According to DFT (r2SCAN), Heusler Ni2TiIn has a magnetic moment of 0.00 μB per atom. According to DFT (r2SCAN), Ge6 Pd7 Sc4 (space group Im-3m) has a magnetic moment of 0.00 μB per atom. At the DFT (r2SCAN) level, Cd2Ge2As3P (space group C2) shows a magnetic moment of 0.00 μB per atom. At the r2SCAN+rVV10 level, chalcopyrite LiInSe2 (space group I-42d) shows a magnetic moment of 0.00 μB per atom. According to DFT (r2SCAN), Co3 Fe1 Ga4 (space group Im-3m) has a magnetic moment of 0.13 μB per atom. According to DFT (r2SCAN), Ti2NbPd (space group Fm-3m) (remark: the magnetic order is undecided) has a magnetic moment of 0.04 μB per atom. At the hybrid DFT (HSE06) level, B1 Cr3 O6 (space group Pnma) (remark: the magnetic order is undecided) shows a magnetic moment of 0.00 μB per atom. At the rev-vdW-DF2 level, Bi2 S5 Sr2 (space group P-3m1) shows a magnetic moment of 0.00 μB per atom. At the r2SCANh level, Ba2InSbO6 (space group Fm-3m) shows a magnetic moment of 0.00 μB per atom. According to DFT (r2SCAN), Ge1 La1 Rh1 (space group Pnma) has a magnetic moment of 0.00 μB per atom. According to DFT (r2SCAN), As2 Ba2 Zn1 (space group Ibam) has a magnetic moment of 0.00 μB per atom. At the DFT (r2SCAN) level, Cu1 O1 Rb1 (space group I4/mmm) shows a magnetic moment of 0.00 μB per atom. According to r2SCAN+U, Mn7F16 (space group R-3) has a magnetic moment of 0.00 μB per atom. According to DFT (r2SCAN), Fe2 K1 S3 (space group Cmcm) has a magnetic moment of 0.00 μB per atom. At the DFT (r2SCAN) level, Hf3Se (space group Cmcm) shows a magnetic moment of 0.00 μB per atom. At the r2SCAN+rVV10 level, rutile tin dioxide (space group P4_2/mnm) shows a magnetic moment of 0.00 μB per atom. At the DFT (r2SCAN) level, spinel CoCr2O4 (space group Fd-3m) shows a magnetic moment of 0.43 μB per atom. Experimentally, it has a saturation moment per atom of 0.0257 μB (spinel). According to DFT (r2SCAN), Cu1 Pt1 Y1 (space group Cmcm) has a magnetic moment of 0.00 μB per atom. According to DFT (r2SCAN), cation-ordered orthorhombic zinc titanium nitride has a magnetic moment of 0.00 μB per atom. According to r2SCAN+rVV10, Al1 Cu1 Te4 Zn2 (space group I-42m) has a magnetic moment of 0.00 μB per atom. According to DFT (r2SCAN), SrWN3 (space group P1) has a magnetic moment of 0.00 μB per atom. At the DFT (r2SCAN) level, C1 S3 Sc4 (space group I4/mmm) shows a magnetic moment of 0.00 μB per atom. According to r2SCAN+rVV10, Be2 Cd1 Se3 (space group Fdd2) has a magnetic moment of 0.00 μB per atom. At the r2SCAN+rVV10 level, In1 Pt2 Y1 (space group Fm-3m) shows a magnetic moment of 0.00 μB per atom. At the DFT (r2SCAN) level, Fe1 Ga1 Sn1 (space group Fddd) shows a magnetic moment of 0.76 μB per atom. According to DFT (r2SCAN), Al2SnO4 (space group Ama2) has a magnetic moment of 0.00 μB per atom. According to DFT (r2SCAN), N2 Ti4 Zn1 (space group Cmcm) has a magnetic moment of 0.00 μB per atom. At the DFT (r2SCAN) level, MgZr3O (space group Cmcm) shows a magnetic moment of 0.00 μB per atom. According to r2SCAN+rVV10, Ba1 S2 Sn1 (space group P2_1/c) has a magnetic moment of 0.00 μB per atom. At the DFT (r2SCAN) level, Al2 Cu4 Y1 (space group I4/mmm) shows a magnetic moment of 0.00 μB per atom. According to DFT (r2SCAN), Ti3C2 MXene (space group P63/mmc) has a magnetic moment of 0.00 μB per atom. According to DFT (r2SCAN), Ag2 O1 Sc4 (space group I4/mmm) (remark: the magnetic order is undecided) has a magnetic moment of 0.22 μB per atom.